DFT results

formula; space group; method; net magnetic moment μ [μB/atom]
VPd5; Cmmm; DFT (r2SCAN); 0.0
Mn4Te5; I4/m; DFT (r2SCAN); 2.0
CsZr2F9; I-42m; r2SCAN+rVV10; 0.0
Ag2Fe2ZrO5; C2/m; r2SCAN+U; 0.0
Ni2Ir2S5; R-3m; r2SCAN+rVV10; 0.1
Mn2Ga3; I4/mmm; DFT (r2SCAN); 0.0
Na2La2TaV3O12; C2; DFT (r2SCAN); 0.0
FeB2; P63/mmc; DFT (r2SCAN); 0.0
Al2Ge; I4/mmm; DFT (r2SCAN); 0.0
L10 TiGa; P4/mmm; DFT (r2SCAN); 0.0
Ti5Ta4N7; R-3m; DFT (r2SCAN); 0.0
Mn2NiCu; I4/mmm; OFR2; 0.0
Cr3B7O13Br; F-43c; DFT (r2SCAN); 0.0
Ni2IrO5; C2/c; r2SCAN+U; 0.3
MnCoIr2; P4/mmm; DFT (r2SCAN); 0.0
Hf3WN6; Pcca; DFT (r2SCAN); 0.0
Ba2Zn5Mn2As2Te4Se2; P-4m2; r2SCAN+rVV10; 0.0
Fe3C4H6S3; C2/m; DFT (PBEsol); 0.0
Ag2CdGePo4; I-4; r2SCAN+rVV10; 0.0
HfTa2N4H2; R-3m; DFT (PBEsol); 0.0
In2SnS5; P-1; r2SCAN+rVV10; 0.0
Cu5AgP2; R3m; r2SCAN+rVV10; 0.0
MgTi2Au; Pmmm; DFT (r2SCAN); 0.0
Cs2SbH; I4mm; r2SCAN+rVV10; 0.0